Computed values

CuGe2N3 (space group Cmc21, No. 36) was studied in r2SCAN+rVV10, where its bulk modulus B_0 equals 180 GPa.